DFT results

At the LDA on r²SCAN+rVV10 geometries level, an unsupported (001) nanosheet comprising 6 cationic layers of orthorhombic Pca21-ZrO2 (polar axis c, 1×2 cell, 2 OH⁻ on the positive face and 2 H⁺ on the negative face, co-doped with 1 La for Zr and 1 F for O per 53 Å² cell, dopants in the outermost cation layer at the negative face) (remark: the same calculation in r2SCAN+rVV10 missed its lab check; includes a rearrangement of a face with the dopants in the middle) shows a segregation energy relative to the film center (negative if favorable) of -1.502 eV per La.